Calculated properties

formula, system, functional, remark, result
[Hg(H2O)6]²⁺(aq) + C10H12N2O8⁴⁻(aq) ⇌ [Hg(C10H12N2O8)(H2O)]²⁻(aq) + 5 H2O, "ligand, in any protonation state: ethylenediaminetetraacetate", r2SCAN-D4/SMD//B3LYP-D4 with 12 explicit outer waters, the same calculation in ωB97M-V/SMD missed its lab check; the method's mean absolute error on like measurements is 2.9 log units, base-10 logarithm of the binding constant K at 25 °C 36.8
"hydroxylated α-Al2O3(0001), with 15.3 bridging OH per nm²", "surface O atom (bonded to 2 Al, and to Ga of the adsorbate; accepting an H bond from O; level with the adsorbate-free surface's top heavy atom) beside the adsorbed product of the step O-H* + GaEt3 → O-GaEt2* + C2H6, coverage 0.73 per nm²", PBEsol ΔSCF on r2SCAN+rVV10 geometries, "its lab check passed, but had no case like this; the product may have lower forms", ΔBE(O 1s) vs. the substrate peak -0.30 eV